Computed values

Formula	Symmetry	Case	Method	Calculated bandgap energy [eV]
Cs2RbAs7	P1	start: r²SCAN	GW (G0W0 from r2SCAN)	2.22
nitrosyl bromide	Pnma	-	HSE06 hybrid DFT	2.70
CeLuPaO6	Cmcm	-	HSE06 hybrid DFT	3.53
RbInH2	I41/amd	-	HSE06 hybrid DFT	1.07
NaCrF3	C2/c	-	r2SCAN meta-GGA	1.96
K5Sc3Mo2S10	C2/m	-	HSE06 hybrid DFT	1.91
Tl2Cd3Se4	Pmc21	-	r2SCAN+rVV10	1.18
MnPtSb	F-43m	-	r2SCAN meta-GGA	0.00
LuBe2F7	C2/m	-	r2SCAN meta-GGA	7.63
Cs2LiLaAs2	Ibam	-	HSE06 hybrid DFT	1.74
TaMoC	P3m1	no spin	r2SCAN meta-GGA	0.00
Cs2SiAs2	Ibam	-	r2SCAN+rVV10	1.39
Sr2VN3	C2/c	-	DD-r2SCANH with spin-orbit coupling	2.89
LiTaOF4	P4/n	-	r2SCAN+rVV10	5.34
Sr3Ga2O5Cl2	I4/mmm	-	HSE06 hybrid DFT	3.63
scandium thiophosphate	C2/m	-	HSE06 hybrid DFT	2.41